r2SCAN gives MgScO(BO3) in Pnma a G of 72.0 GPa, a Young's modulus (Y) of 186 GPa, a Poisson's ratio of 0.29, a density ρ of 3.35 g/cc, a bulk modulus −V(∂P/∂V) of 144 GPa and an A$_U$ of 0.72. When MgScO(BO3) (Pnma) is measured, the density is 3.325 g/cm³ (warwickite, X-ray diffraction). r2SCAN+rVV10 predicts that Ca5MgSe6 in C2/m has a G of 37.4 GPa, a Young's modulus (Y) of 91.6 GPa, a Poisson's ratio of 0.23, a density ρ of 3.89 g/cc, a bulk modulus −V(∂P/∂V) of 55.6 GPa and an A$_U$ of 0.24. r2SCAN predicts that Gd$_4$Hf$_3$O$_{12}$ in P$\bar{1}$ has a G of 80.8 GPa, a Young's modulus (Y) of 209 GPa, a Poisson's ratio of 0.30, a density ρ of 8.74 g/cc, a bulk modulus −V(∂P/∂V) of 170 GPa and an A$_U$ of 0.19. r2SCAN+rVV10 predicts that C$_4$H$_2$O$_4$Pb in P2$_1$/c has a G of 12.4 GPa, a Young's modulus (Y) of 31.2 GPa, a Poisson's ratio of 0.26, a density ρ of 4.18 g/cc, a bulk modulus −V(∂P/∂V) of 21.1 GPa and an A$_U$ of 0.53.